Computed values

With ωB97M-V/SMD//B3LYP-D4, we obtain for the second transition state in the aqueous cleavage of the Si-Si bond of SiH(SiH3)(OH)-SiH3 (a cluster model of silicon) by OH⁻ (3 further explicit waters, etchant at 1 mol/L, associative path; at this point: Si-Si breaks) a Si-Si Wiberg bond order (bond to the leaving group) of 0.24, an intrinsic atomic orbital charge on the central Si of 1.14 e and an intrinsic atomic orbital charge on the leaving Si of -0.23 e. With ωB97M-V/SMD//B3LYP-D4, we obtain for the first intermediate in the aqueous cleavage of the Si-Si bond of SiH2(OH)-SiH2OH (a cluster model of silicon) by F⁻ (3 further explicit waters, etchant at 1 mol/L, associative path; at this point: adduct) a Si-Si Wiberg bond order (bond to the leaving group) of 0.92, an intrinsic atomic orbital charge on the central Si of 0.89 e, an intrinsic atomic orbital charge on the leaving Si of 0.76 e and a Si-F Wiberg bond order (new bond) of 0.38. Calculations on the first intermediate in the aqueous cleavage of the Si-Si bond of Si(OH)F-Si on an edge of a ten-atom cage cut from silicon and capped with H, as on a (100) face (a cluster model of silicon) by F⁻ (3 further explicit waters, etchant at 1 mol/L, associative path; at this point: adduct) with ωB97M-V/SMD//B3LYP-D4 yield a Si-Si Wiberg bond order (bond to the leaving group) of 0.88, an intrinsic atomic orbital charge on the central Si of 1.23 e and an intrinsic atomic orbital charge on the leaving Si of -0.04 e. With ωB97M-V/SMD//B3LYP-D4, we obtain for the second transition state in the aqueous oxidation of the Si-Si bond of Si(SiH3)F2-SiH3 (a cluster model of silicon) by ClO⁻ (3 further explicit waters, etchant at 1 mol/L, multistep oxidation; at this point: Si-O forms, Si-Si breaks and O-Cl breaks) a Si-Si Wiberg bond order (bond to the leaving group) of 0.72, an intrinsic atomic orbital charge on the central Si of 1.24 e and an intrinsic atomic orbital charge on the leaving Si of 0.34 e. Calculations on the first transition state in the aqueous oxidation of the Si-Si bond of Si(SiH3)(NH2)(OH)-SiH3 (a cluster model of silicon with nitrogen) by peracetic acid (3 further explicit waters, etchant at 1 mol/L, multistep oxidation; at this point: Si-O forms) with ωB97M-V/SMD//B3LYP-D4 yield a Si-Si Wiberg bond order (bond to the leaving group) of 0.93, an intrinsic atomic orbital charge on the central Si of 1.01 e, an intrinsic atomic orbital charge on the leaving Si of 0.34 e and a Si-O Wiberg bond order (forming bond) of 0.17. With ωB97M-V/SMD//B3LYP-D4, we obtain for the first transition state in the aqueous oxidation of the Si-Si bond of SiH2(OH)-SiH(SiH3)2 (a cluster model of silicon) by H2O2 (3 further explicit waters, etchant at 1 mol/L, multistep oxidation; at this point: Si-O forms and H transfer) a Si-Si Wiberg bond order (bond to the leaving group) of 0.90, an intrinsic atomic orbital charge on the central Si of 0.91 e, an intrinsic atomic orbital charge on the leaving Si of -0.05 e and a Si-O Wiberg bond order (forming bond) of 0.34. With ωB97M-V/SMD//B3LYP-D4, we obtain for the intermediate in the aqueous cleavage of the Si-Si bond of Si(OH)3-SiH3 (a cluster model of silicon) by HF2⁻ (no further explicit waters, etchant at 1 mol/L, associative path; at this point: adduct) a Si-Si Wiberg bond order (bond to the leaving group) of 0.86, an intrinsic atomic orbital charge on the central Si of 1.58 e, an intrinsic atomic orbital charge on the leaving Si of 0.24 e and a Si-F Wiberg bond order (new bond) of 0.44. Calculations on the intermediate in the aqueous oxidation of the Si-Si bond of SiH2-SiH2 in the ring SiH2(SiH2)4 (a cluster model of amorphous silicon) by HO2⁻ (3 further explicit waters, etchant at 1 mol/L, multistep oxidation; at this point: adduct) with ωB97M-V/SMD//B3LYP-D4 yield a Si-Si Wiberg bond order (bond to the leaving group) of 0.96, an intrinsic atomic orbital charge on the central Si of 0.39 e, an intrinsic atomic orbital charge on the leaving Si of 0.19 e and a Si-O Wiberg bond order (new bond) of 0.32. Calculations on the second intermediate in the aqueous cleavage of the Si-Si bond of SiH-Si across the dimer of a nine-atom cage cut from Si(100) and capped with H (a cluster model of silicon) by F⁻ (3 further explicit waters, etchant at 1 mol/L, associative path; at this point: with the bond broken and a new group on the center) with ωB97M-V/SMD//B3LYP-D4 yield a Si-Si Wiberg bond order (bond to the leaving group) of 0.05, an intrinsic atomic orbital charge on the central Si of 0.73 e, an intrinsic atomic orbital charge on the leaving Si of -0.44 e and a Si-F Wiberg bond order (new bond) of 0.57. With ωB97M-V/SMD//B3LYP-D4, we obtain for the transition state in the aqueous oxidation of the Si-Si bond of SiH2(SiH3)-SiH3 (a cluster model of silicon) by Br2 (3 further explicit waters, etchant at 1 mol/L, one-step oxidation; at this point: Si-Br forms, Si-O forms, Si-Si breaks and Br-Br breaks) a Si-Si Wiberg bond order (bond to the leaving group) of 0.81, an intrinsic atomic orbital charge on the central Si of 0.18 e, an intrinsic atomic orbital charge on the leaving Si of 0.59 e and a Si-Br Wiberg bond order (forming bond) of 0.12. Calculations on the first intermediate in the aqueous cleavage of the Si-Si bond of Si(SiH3)(CH3)(OH)-SiH3 (a cluster model of silicon with carbon) by OH⁻ (3 further explicit waters, etchant at 1 mol/L, associative path; at this point: adduct) with ωB97M-V/SMD//B3LYP-D4 yield a Si-Si Wiberg bond order (bond to the leaving group) of 0.93, an intrinsic atomic orbital charge on the central Si of 0.94 e and an intrinsic atomic orbital charge on the leaving Si of 0.30 e. With ωB97M-V/SMD//B3LYP-D4, we obtain for the first transition state in the aqueous cleavage of the Si-Si bond of SiH2(OH)-Si(SiH3)3 (a cluster model of silicon) by HF2⁻ (3 further explicit waters, etchant at 1 mol/L, associative path; at this point: Si-F forms and 2 H transfers) a Si-Si Wiberg bond order (bond to the leaving group) of 0.91, an intrinsic atomic orbital charge on the central Si of 0.93 e, an intrinsic atomic orbital charge on the leaving Si of -0.22 e and a Si-F Wiberg bond order (forming bond) of 0.20. Calculations on the intermediate in the aqueous oxidation of the Si-Si bond of SiH2(OH)-Si(OH)3 (a cluster model of silicon) by HO2⁻ (3 further explicit waters, etchant at 1 mol/L, multistep oxidation; at this point: adduct) with ωB97M-V/SMD//B3LYP-D4 yield a Si-Si Wiberg bond order (bond to the leaving group) of 0.85, an intrinsic atomic orbital charge on the central Si of 0.73 e and an intrinsic atomic orbital charge on the leaving Si of 1.47 e. With ωB97M-V/SMD//B3LYP-D4, we obtain for the intermediate in the aqueous oxidation of the Si-Si bond of SiH(OSiH3)2-SiH3 (a cluster model of silicon's native oxide) by H2O2 (3 further explicit waters, etchant at 1 mol/L, multistep oxidation; at this point: adduct) a Si-Si Wiberg bond order (bond to the leaving group) of 0.89, an intrinsic atomic orbital charge on the central Si of 1.19 e and an intrinsic atomic orbital charge on the leaving Si of 0.30 e. Calculations on the intermediate in the aqueous oxidation of the Si-Si bond of SiH3-SiH3 (a cluster model of silicon) by H2O2 with NH3 (3 further explicit waters, etchant at 1 mol/L, its parts already together, multistep oxidation; at this point: adduct) with ωB97M-V/SMD//B3LYP-D4 yield a Si-Si Wiberg bond order (bond to the leaving group) of 0.95, an intrinsic atomic orbital charge on the central Si of 0.50 e, an intrinsic atomic orbital charge on the leaving Si of 0.33 e and a Si-O Wiberg bond order (new bond) of 0.28. Calculations on the first transition state in the aqueous cleavage of the Si-Si bond of SiH(SiH3)(OH)-SiH3 (a cluster model of silicon) by HF (3 further explicit waters, etchant at 1 mol/L, associative path; at this point: Si-F forms and 2 H transfers) with ωB97M-V/SMD//B3LYP-D4 yield a Si-Si Wiberg bond order (bond to the leaving group) of 0.96, an intrinsic atomic orbital charge on the central Si of 0.71 e, an intrinsic atomic orbital charge on the leaving Si of 0.37 e and a Si-F Wiberg bond order (forming bond) of 0.24. Calculations on the second transition state in the aqueous cleavage of the Si-Si bond of SiH(NH2)2-SiH3 (a cluster model of silicon-rich nitride) by OH⁻ (3 further explicit waters, etchant at 1 mol/L, associative path; at this point: Si-Si breaks) with ωB97M-V/SMD//B3LYP-D4 yield a Si-Si Wiberg bond order (bond to the leaving group) of 0.29, an intrinsic atomic orbital charge on the central Si of 1.48 e and an intrinsic atomic orbital charge on the leaving Si of -0.25 e. With ωB97M-V/SMD//B3LYP-D4, we obtain for the first transition state in the aqueous oxidation of the Si-Si bond of Si(GeH3)(SiH3)(OH)-SiH3 (a cluster model of SiGe) by H2O2 (3 further explicit waters, etchant at 1 mol/L, multistep oxidation; at this point: Si-O forms and H transfer) a Si-Si Wiberg bond order (bond to the leaving group) of 0.93, an intrinsic atomic orbital charge on the central Si of 0.68 e, an intrinsic atomic orbital charge on the leaving Si of 0.34 e and a Si-O Wiberg bond order (forming bond) of 0.32. With ωB97M-V/SMD//B3LYP-D4, we obtain for the first intermediate in the aqueous cleavage of the Si-Si bond of Si(OH)F-Si on an edge of a ten-atom cage cut from silicon and capped with H, as on a (100) face (a cluster model of silicon) by OH⁻ (3 further explicit waters, etchant at 1 mol/L, associative path; at this point: adduct) a Si-Si Wiberg bond order (bond to the leaving group) of 0.74, an intrinsic atomic orbital charge on the central Si of 1.30 e and an intrinsic atomic orbital charge on the leaving Si of -0.11 e. Calculations on the second intermediate in the aqueous cleavage of the Si-Si bond of SiH(GeH3)2-SiH3 (a cluster model of SiGe) by HF2⁻ (3 further explicit waters, etchant at 1 mol/L, associative path; at this point: with the bond broken and a new group on the center) with ωB97M-V/SMD//B3LYP-D4 yield a Si-Si Wiberg bond order (bond to the leaving group) of 0.06, an intrinsic atomic orbital charge on the central Si of 0.74 e, an intrinsic atomic orbital charge on the leaving Si of -0.23 e and a Si-F Wiberg bond order (new bond) of 0.54. With ωB97M-V/SMD//B3LYP-D4, we obtain for the intermediate in the aqueous oxidation of the Si-Si bond of Si(SiH3)(NH2)(OH)-SiH3 (a cluster model of silicon with nitrogen) by HO2⁻ (3 further explicit waters, etchant at 1 mol/L, multistep oxidation; at this point: adduct) a Si-Si Wiberg bond order (bond to the leaving group) of 0.87, an intrinsic atomic orbital charge on the central Si of 1.06 e and an intrinsic atomic orbital charge on the leaving Si of 0.28 e. With ωB97M-V/SMD//B3LYP-D4, we obtain for the intermediate in the aqueous oxidation of the Si-Si bond of Si(OH)2F-SiH3 (a cluster model of silicon) by HO2⁻ (3 further explicit waters, etchant at 1 mol/L, multistep oxidation; at this point: adduct) a Si-Si Wiberg bond order (bond to the leaving group) of 0.84, an intrinsic atomic orbital charge on the central Si of 1.57 e and an intrinsic atomic orbital charge on the leaving Si of 0.26 e. With ωB97M-V/SMD//B3LYP-D4, we obtain for the first transition state in the aqueous cleavage of the Si-Si bond of SiH-Si at a corner of a ten-atom cage cut from silicon and capped with H, as on a (111) face (a cluster model of silicon) by F⁻ (3 further explicit waters, etchant at 1 mol/L, associative path; at this point: Si-F forms) a Si-Si Wiberg bond order (bond to the leaving group) of 0.91, an intrinsic atomic orbital charge on the central Si of 0.17 e, an intrinsic atomic orbital charge on the leaving Si of 0.15 e and a Si-F Wiberg bond order (forming bond) of 0.10. Calculations on the second transition state in the aqueous cleavage of the Si-Si bond of SiH(SiH3)(OH)-SiH3 (a cluster model of silicon) by HF (3 further explicit waters, etchant at 1 mol/L, associative path; at this point: Si-Si breaks and 2 H transfers) with ωB97M-V/SMD//B3LYP-D4 yield a Si-Si Wiberg bond order (bond to the leaving group) of 0.13, an intrinsic atomic orbital charge on the central Si of 1.24 e and an intrinsic atomic orbital charge on the leaving Si of -0.26 e.